{"formula": "4H-SiC", "case": "B-Sc pair (B_C–Sc_Si), 4H polytype, charge -1, spin 1/2, on the hexagonal site of C and the quasi-cubic site of Si, about Cs symmetry, nucleus: Sc with 3 C at 2.11 to 2.15 Å and 1 B at 2.15 Å, part of the defect, 2.15 Å from the atom with the most spin", "xc": "DD-PBE0 on HSE06 geometries", "remark": "not checked against measurements", "nuclear quadrupole coupling constant of ⁴⁵Sc [MHz]": -16.1}